Simulation summary

We ran ωB97M-V//ωB97X-D3(BJ) on the gas-phase oxidative addition MoCl4 + H2 → MoH2Cl4 (remark: this method missed its lab check on transition metals' reaction enthalpies) and found that its Δ_rH(298 K) is 163.4 kJ mol⁻¹, its ΔG_rxn (100 °C, 1 bar) is 209.5 kJ mol⁻¹, its ΔG_rxn (200 °C, 1 bar) is 221.8 kJ mol⁻¹, its ΔG_rxn (300 °C, 1 bar) is 234.1 kJ mol⁻¹ and its ΔG_rxn (400 °C, 1 bar) is 246.3 kJ mol⁻¹.
We ran PW6B95-D3(BJ)//ωB97X-D3(BJ) on the gas-phase ligand exchange Ru(C2H5)Cp(CO)2 + BH3 → RuHCp(CO)2 + BH2CH2CH3 (remark: not checked against measurements) and found that its Δ_rH(298 K) is -79.6 kJ mol⁻¹.
We ran PBE0-D3(BJ)//ωB97X-D3(BJ) on InF₃ + CH₃OH → In(CH₃O)F₂ + HF (gas-phase protonolysis) and found that its Δ_rH(298 K) is 22.3 kJ mol⁻¹.
We ran r²SCAN-D4//ωB97X-D3(BJ) on the gas-phase addition OsO4 + NH3 → OsO3(NH2)(OH) (remark: not checked against measurements) and found that its Δ_rH(298 K) is 68.9 kJ mol⁻¹.
We ran RPBE//PBE0-D3(BJ) on the gas-phase reaction Al(hfac)(CH3)2 → Al(hfac)(CH2) + CH4 (hfac: hexafluoroacetylacetonate) (remark: not checked against measurements; a ground state's spin is unsure) and found that its Δ_rH(298 K) is 211.9 kJ mol⁻¹.
When the gas-phase reaction PH2F → PH + HF is calculated with CCSD(T)//PBE0-D3(BJ) (remark: not checked against measurements), the ΔH_rxn at 298 K is 209.4 kJ mol⁻¹.
When the metathesis reaction ScCl₃ + AlH₃ → ScHCl₂ + AlH₂Cl in the gas phase is calculated with PBE0-D3(BJ)//ωB97X-D3(BJ) (remark: not checked against measurements), the Δ_rH(298 K) is 58.9 kJ mol⁻¹.
When the gas-phase reaction MoH2(EtCp)2 → MoH2(EtCp) + EtCp is calculated with r²SCAN+rVV10//PBE0-D3(BJ) (remark: not checked against measurements; a ground state's spin is unsure), the Δ_rH(298 K) is 468.5 kJ mol⁻¹.
When the gas-phase oxidative addition RhCp + Si2H6 → Rh(SiH3)2Cp is calculated with r²SCAN-D4//ωB97X-D3(BJ) (remark: the same calculation in ωB97M-V missed its lab check on transition metals' reaction enthalpies), the Δ_rH(298 K) is -244.2 kJ mol⁻¹.
We ran r²SCAN+rVV10//PBE0-D3(BJ) on the gas-phase reaction SiHF3 → SiF3 + H (remark: not checked against measurements) and found that its Δ_rH(298 K) is 398.4 kJ mol⁻¹.
We ran r²SCAN-D4//ωB97X-D3(BJ) on the gas-phase reaction HfCl4 + cyclo[CH2SiH2CH2SiH2] → Hf(CH2SiH2CH2SiH2Cl)Cl3 (second reactant: a molecular model of a carbosilane ring of two Si; surface modeled: a low-k organosilicate) (remark: not checked against measurements; the new group bends back onto the metal, which a surface may not allow; the bond is only partly broken in the product) and found that its Δ_rH(298 K) is -15.8 kJ mol⁻¹.
We ran ωB97M(2)//PBE0-D3(BJ) on the gas-phase reaction GaMe2(OiPr) → GaMe2(OH) + propene (remark: not checked against measurements) and found that its ΔH_rxn at 298 K is 61.0 kJ mol⁻¹.
We ran CCSD(T)//ωB97X-D3(BJ) on the gas-phase abstraction WO2Cl2 + SiH3 → WO2Cl + SiH3Cl (remark: the same calculation in ωB97M-V missed its lab check on transition metals' reaction enthalpies; strong spin-orbit coupling is left out) and found that its Δ_rH(298 K) is -9.2 kJ mol⁻¹.
When the gas-phase protolysis TiI4 + N2H4 → Ti(NH2NH)I3 + HI is calculated with r²SCAN-D4//ωB97X-D3(BJ) (remark: the same calculation in ωB97M-V missed its lab check on transition metals' reaction enthalpies), the Δ_rH(298 K) is -7.5 kJ mol⁻¹.
We ran PBE0-D3(BJ) on the gas-phase reaction Si(NMe2)4 → SiH(NMe2)3 + MeN=CH2 (remark: not checked against measurements) and found that its ΔH_rxn at 298 K is 172.3 kJ mol⁻¹ and its entropy change of the reaction at 298 K and 1 bar is 192 J/(mol K).
We ran CCSD(T)//ωB97X-D3(BJ) on the gas-phase protolysis Si(CH3)3(N(CH3)2) + HI → SiI(CH3)3 + HN(CH3)2 and found that its Δ_rH(298 K) is -38.9 kJ mol⁻¹.
We ran r²SCAN-D4//PBE0-D3(BJ) on the gas-phase reaction Si(tBu)(OMe)3 → SiH(OMe)3 + Me2C=CH2 (remark: not checked against measurements) and found that its ΔH_rxn at 298 K is 110.5 kJ mol⁻¹.
We ran r²SCAN+rVV10//PBE0-D3(BJ) on the gas-phase reaction Al(N(CH3)2)3 → Al(N(CH3)2)2 + N(CH3)2 (remark: not checked against measurements) and found that its Δ_rH(298 K) is 355.5 kJ mol⁻¹.
When the gas-phase reaction La(NEtMe)3 → La(NHMe)(NEtMe)2 + C2H4 is calculated with PBE0-D3(BJ) (remark: not checked against measurements), the ΔH_rxn at 298 K is 96.6 kJ mol⁻¹ and the entropy change of the reaction at 298 K and 1 bar is 170 J/(mol K).
We ran rev-vdW-DF2//PBE0-D3(BJ) on the gas-phase reaction SiI3OCH(CH3)2 → CH3CHCH2 + SiI3OH (remark: not checked against measurements) and found that its Δ_rH(298 K) is 70.6 kJ mol⁻¹.
We ran optB88-vdW//PBE0-D3(BJ) on the gas-phase reaction Rh(EtCp)(cod) → Rh(EtCp) + cod (cod: 1,5-cyclooctadiene) (remark: not checked against measurements) and found that its Δ_rH(298 K) is 377.4 kJ mol⁻¹.
When the gas-phase ligand exchange ZrF4 + Al(C2H5)3 → Zr(C2H5)F3 + Al(C2H5)2F is calculated with ωB97M-V//ωB97X-D3(BJ) (remark: not checked against measurements), the Δ_rH(298 K) is 16.4 kJ mol⁻¹, the ΔG_rxn (100 °C, 1 bar) is 3.5 kJ mol⁻¹, the ΔG_rxn (200 °C, 1 bar) is 0.3 kJ mol⁻¹, the ΔG_rxn (300 °C, 1 bar) is -2.9 kJ mol⁻¹ and the ΔG_rxn (400 °C, 1 bar) is -6.1 kJ mol⁻¹.
When the gas-phase reaction WOCl3 → WCl3 + O is calculated with r²SCAN+rVV10//PBE0-D3(BJ) (remark: not checked against measurements), the Δ_rH(298 K) is 692.0 kJ mol⁻¹.
We ran CCSD(T)//PBE0-D3(BJ) on the gas-phase reaction Al(acac)I2 → AlI2 + acac (acac: acetylacetonate) (remark: not checked against measurements) and found that its Δ_rH(298 K) is 564.1 kJ mol⁻¹.
When the gas-phase abstraction Ti(N(CH3)2)4 + CH3 → Ti(CH3NCH2)(N(CH3)2)3 + CH4 is calculated with PW6B95-D3(BJ)//ωB97X-D3(BJ) (remark: the same calculation in ωB97M-V missed its lab check on transition metals' reaction enthalpies), the Δ_rH(298 K) is -82.2 kJ mol⁻¹.
When SiBr₄ + HCOOH → SiBr₃OCHO + HBr (gas-phase protonolysis) is calculated with PW6B95-D3(BJ)//ωB97X-D3(BJ), the Δ_rH(298 K) is 2.1 kJ mol⁻¹.
We ran ωB97M-V//PBE0-D3(BJ) on the gas-phase reaction Be(OEt)2 → Be(OH)(OEt) + C2H4 (remark: not checked against measurements) and found that its ΔH_rxn at 298 K is 50.6 kJ mol⁻¹, its Gibbs energy change on reaction at 298 K and 1 bar is 3 kJ mol⁻¹, its Gibbs energy change on reaction at 500 K and 1 bar is -33 kJ mol⁻¹ and its Gibbs energy change on reaction at 700 K and 1 bar is -69 kJ mol⁻¹.
When the gas-phase reaction Co(acac)(cod) + H2 → CoH(cod) + Hacac (acac: acetylacetonato, cod: 1,5-cyclooctadiene) is calculated with ωB97M-V//PBE0-D3(BJ) (remark: not checked against measurements; a ground state's spin is unsure), the ΔH_rxn at 298 K is 179.7 kJ mol⁻¹, the Gibbs energy change on reaction at 298 K and 1 bar is 155 kJ mol⁻¹, the Gibbs energy change on reaction at 500 K and 1 bar is 137 kJ mol⁻¹ and the Gibbs energy change on reaction at 700 K and 1 bar is 119 kJ mol⁻¹.
We ran PBE0-D3(BJ) on the gas-phase reaction CH3CH(CH3)CH2CH(CH3)CH3 → CH3CH(CH3)CH2CHCH3 + CH3 (remark: not checked against measurements) and found that its Δ_rH(298 K) is 350.8 kJ mol⁻¹ and its Δ_rS(298 K, 1 bar) is 192 J/(mol K).
When the gas-phase reaction WOI3 → WOI2 + I is calculated with RPBE//PBE0-D3(BJ) (remark: not checked against measurements), the Δ_rH(298 K) is 222.0 kJ mol⁻¹.
We ran ωB97M-V//ωB97X-D3(BJ) on the gas-phase reaction HF + Si(NH2)4 → NH3 + SiF(NH2)3 (second reactant: a molecular model of an amino group; surface modeled: silicon nitride) (remark: not checked against measurements) and found that its Δ_rH(298 K) is -93.0 kJ mol⁻¹, its ΔG_rxn (100 °C, 1 bar) is -102.7 kJ mol⁻¹, its ΔG_rxn (200 °C, 1 bar) is -105.0 kJ mol⁻¹, its ΔG_rxn (300 °C, 1 bar) is -107.0 kJ mol⁻¹ and its ΔG_rxn (400 °C, 1 bar) is -108.9 kJ mol⁻¹.
We ran r²SCAN-D4//PBE0-D3(BJ) on the gas-phase reaction MoO2F → MoOF + O (remark: not checked against measurements) and found that its Δ_rH(298 K) is 632.7 kJ mol⁻¹.